{"formula": "2H-MoS2 (P63/mmc) substitutionally doped with oxygen to 7.7×10²⁰ cm⁻³ (2.08% of the sulfur sites)", "case": "neutral dopants periodically arranged in the layered bulk, cell fixed to the undoped r2SCAN+rVV10 one, spin-orbit interaction omitted", "xc": "r²SCAN on r²SCAN+rVV10 geometries", "remark": "not checked against measurements", "host-core-aligned shift of the valence band maximum (VBM) with doping [eV]": 0.021, "spectral weight retained by the valence band edge [%]": 98, "O share of the VB edge [%]": 1.0, "CBM shift upon doping, with host-core alignment [eV]": 0.035, "Bloch character retained by the conduction band edge [%]": 87, "CBM weight on O [%]": 0.4}
{"formula": "rutile-phase GeO2 (space group P42/mnm) with 2.08% of the Ge atoms replaced by Nb (7.5×10²⁰ cm⁻³)", "case": "without spin-orbit coupling, periodic arrangement of neutral dopant atoms, undoped bulk r2SCAN cell dimensions", "xc": "r2SCAN meta-GGA", "remark": "not checked against measurements", "host-core-aligned shift of the valence band maximum (VBM) with doping [eV]": -0.011, "spectral weight retained by the valence band edge [%]": 99, "Nb share of the VB edge [%]": 0.0, "minority-spin VBM minus majority-spin VBM [eV]": -0.001, "CBM shift upon doping, with host-core alignment [eV]": 0.104, "Bloch character retained by the conduction band edge [%]": 95}
{"formula": "InSb (F-43m) with Ge on 3.12% of the In sites (4.5×10²⁰ cm⁻³)", "case": "periodic array of neutral dopants, at the undoped r2SCAN+rVV10 lattice, no spin-orbit coupling", "xc": "r2SCAN meta-GGA", "remark": "not checked against measurements; the doped cell's gap is inverted", "host-core-aligned shift of the valence band maximum (VBM) with doping [eV]": -0.032, "spectral weight retained by the valence band edge [%]": 99, "Ge share of the VB edge [%]": 0.3, "CBM shift upon doping, with host-core alignment [eV]": -0.228, "Bloch character retained by the conduction band edge [%]": 78, "CBM weight on Ge [%]": 5.3}
{"formula": "BP (F-43m) with Si on 3.12% of the B sites (1.3×10²¹ cm⁻³)", "case": "periodic array of neutral dopants, at the undoped r2SCAN lattice, no spin-orbit coupling", "xc": "TASK on r²SCAN geometries", "remark": "not checked against measurements", "host-core-aligned shift of the valence band maximum (VBM) with doping [eV]": -0.047, "spectral weight retained by the valence band edge [%]": 99, "Si share of the VB edge [%]": 1.1, "CBM shift upon doping, with host-core alignment [eV]": -0.123, "Bloch character retained by the conduction band edge [%]": 99, "CBM weight on Si [%]": 3.1}
{"formula": "cubic SrTiO3 (Pm-3m) with W/(W+Ti) = 12.5% (2.1×10²¹ cm⁻³)", "case": "without spin-orbit coupling, periodic arrangement of neutral dopant atoms, undoped bulk r2SCAN cell dimensions", "xc": "LAK on r²SCAN geometries", "remark": "not checked against measurements", "host-core-aligned shift of the valence band maximum (VBM) with doping [eV]": -0.241, "spectral weight retained by the valence band edge [%]": 99, "W share of the VB edge [%]": 0.0, "CBM shift upon doping, with host-core alignment [eV]": -0.177, "Bloch character retained by the conduction band edge [%]": 70, "CBM weight on W [%]": 29}
{"formula": "Si3Ge (P-4m2) with a substitutional Pb concentration of 7.5×10²⁰/cm³ (6.25% of Ge lattice sites)", "case": "ordered alloy, periodically repeated neutral dopants, lattice constants fixed at the undoped r2SCAN values, no SOC", "xc": "r2SCAN meta-GGA", "remark": "not checked against measurements", "host-core-aligned shift of the valence band maximum (VBM) with doping [eV]": 0.047, "spectral weight retained by the valence band edge [%]": 97, "Pb share of the VB edge [%]": 3.7, "CBM shift upon doping, with host-core alignment [eV]": -0.048, "Bloch character retained by the conduction band edge [%]": 97, "CBM weight on Pb [%]": 5.0}
{"formula": "P6_3mc GaN with a substitutional Sc_Ga concentration of 6.1×10²⁰ cm⁻³ (1.39% of Ga sites)", "case": "without spin-orbit coupling, periodic arrangement of neutral dopant atoms, undoped bulk r2SCAN cell dimensions", "xc": "r2SCAN meta-GGA", "remark": "not checked against measurements", "host-core-aligned shift of the valence band maximum (VBM) with doping [eV]": -0.027, "spectral weight retained by the valence band edge [%]": 99, "Sc share of the VB edge [%]": 0.4, "CBM shift upon doping, with host-core alignment [eV]": 0.032, "Bloch character retained by the conduction band edge [%]": 99, "CBM weight on Sc [%]": 0.2}
{"formula": "In2O3 (Ia-3) with Sb on 1.56% of the In sites (4.8×10²⁰ cm⁻³)", "case": "periodic array of neutral dopants, site beside 6 O, at the undoped r2SCAN lattice, no spin-orbit coupling", "xc": "TASK on r²SCAN geometries", "remark": "not checked against measurements", "host-core-aligned shift of the valence band maximum (VBM) with doping [eV]": -0.021, "spectral weight retained by the valence band edge [%]": 93, "Sb share of the VB edge [%]": 0.0, "CBM shift upon doping, with host-core alignment [eV]": -0.162, "Bloch character retained by the conduction band edge [%]": 95, "CBM weight on Sb [%]": 3.8}
{"formula": "2H-WSe2 (P63/mmc) substitutionally doped with bromine to 5.0×10²⁰ cm⁻³ (1.56% of the selenium sites)", "case": "neutral dopants periodically arranged in the layered bulk, cell fixed to the undoped r2SCAN+rVV10 one, spin-orbit interaction omitted", "xc": "TASK on r²SCAN+rVV10 geometries", "remark": "not checked against measurements; its carriers are neither clearly free nor bound", "host-core-aligned shift of the valence band maximum (VBM) with doping [eV]": -0.022, "spectral weight retained by the valence band edge [%]": 99, "Br share of the VB edge [%]": 0.1, "minority-spin VBM minus majority-spin VBM [eV]": 0.021}
{"formula": "Be-doped BP (F-43m, 6.7×10²⁰ cm⁻³, 1.56% of B sites substituted)", "case": "without spin-orbit coupling, periodic arrangement of neutral dopant atoms, undoped bulk r2SCAN cell dimensions", "xc": "LAK on r²SCAN geometries", "remark": "not checked against measurements", "host-core-aligned shift of the valence band maximum (VBM) with doping [eV]": 0.113, "spectral weight retained by the valence band edge [%]": 93, "Be share of the VB edge [%]": 2.4, "CBM shift upon doping, with host-core alignment [eV]": 0.045, "Bloch character retained by the conduction band edge [%]": 99, "CBM weight on Be [%]": 0.3}
{"formula": "S-doped SiGe (F-43m, 7.3×10²⁰ cm⁻³, 3.12% of Ge sites substituted)", "case": "ordered alloy, periodic dopants (q = 0, site sym. -43m), undoped r2SCAN cell, w/o SOC", "xc": "r2SCAN meta-GGA", "remark": "not checked against measurements; another form is close in energy, and other methods may prefer it; its carriers are neither clearly free nor bound", "host-core-aligned shift of the valence band maximum (VBM) with doping [eV]": -0.101, "spectral weight retained by the valence band edge [%]": 95, "S share of the VB edge [%]": 1.6}
{"formula": "bulk BP (F-43m) in which C substitutes for 6.25% of the B (N_C = 2.7×10²¹ cm⁻³)", "case": "without spin-orbit coupling, periodic arrangement of neutral dopant atoms, undoped bulk r2SCAN cell dimensions", "xc": "TASK on r²SCAN geometries", "remark": "not checked against measurements", "host-core-aligned shift of the valence band maximum (VBM) with doping [eV]": -0.163, "spectral weight retained by the valence band edge [%]": 97, "C share of the VB edge [%]": 2.4, "CBM shift upon doping, with host-core alignment [eV]": -0.262, "Bloch character retained by the conduction band edge [%]": 88, "CBM weight on C [%]": 6.9}